First-principles data

Calculations on tetragonal MgPb₅ [#140] with DFT (r2SCAN) yield a net magnetic moment of 0.00 μB per atom.
Calculations on YWC2 [P63/mmc] with DFT (r2SCAN) yield a net magnetic moment of 0.00 μB per atom.
Calculations on hexagonal Pb₅V₃O₁₂Cl [#176] with r²SCAN+rVV10 yield a net magnetic moment of 0.00 μB per atom.
With DFT-PBE, we obtain for AgBiI4 [Imma] a net magnetic moment of 0.00 μB per atom.
With r²SCAN+rVV10, we obtain for tetragonal Fe₂CoIr [#123] a net magnetic moment of 1.26 μB per atom.
With DFT (r2SCAN), we obtain for orthorhombic URuP [#62] a net magnetic moment of 0.00 μB per atom.
With DFT-PBE, we obtain for hexagonal CeAuIn [#189] a net magnetic moment of 0.31 μB per atom.
Calculations on tetragonal NaLi₂PS₄ [#111] with hybrid DFT (HSE06) yield a net magnetic moment of 0.00 μB per atom.
Calculations on tetragonal LiH [#136] with DFT-PBE yield a net magnetic moment of 0.00 μB per atom.
Calculations on hexagonal La₂NiMnO₆ [#194] with r²SCAN+rVV10 yield a net magnetic moment of 0.50 μB per atom. Experiment gives La2NiMnO6 (double perovskite, P21/c) a saturation moment per atom of 0.496 μB (ceramic, low temperature).
Calculations on trigonal BiHg₃I₃ [#157] with r²SCAN+rVV10 yield a net magnetic moment of 0.00 μB per atom.
With hybrid DFT (HSE06), we obtain for monoclinic Li₂ZnB₂O₅ [#4] a net magnetic moment of 0.00 μB per atom.
Calculations on orthorhombic HfCl₂ [#62] with r²SCAN+D3 yield a net magnetic moment of 0.00 μB per atom.
With DFT-PBE, we obtain for GdAuSn [P63mc] a net magnetic moment of 0.00 μB per atom.
Calculations on tetragonal RbBrCl₃ [#139] with DFT (r2SCAN) yield a net magnetic moment of 0.00 μB per atom.
Calculations on tetragonal MgNi [#123] with DFT (r2SCAN) yield a net magnetic moment of 0.00 μB per atom.